At the r2SCAN level, NaBa4CuC2O10 [I-42m, no. 121] shows a calculated E_LUMO − E_HOMO of 1.530 eV.
According to PBEsol, substitutional chlorine on the iron site (site 2 of 2) in β-iron disilicide (on 1 of 16 sublattice sites) has a calculated E_LUMO − E_HOMO of 0.000 eV.